{"compound": "La4N2Te3", "space_group": "C2/c", "method": "r2SCAN+rVV10", "average Bader charge of La [e]": 1.79, "average Bader charge of N [e]": -1.71, "average Bader charge of Te [e]": -1.25}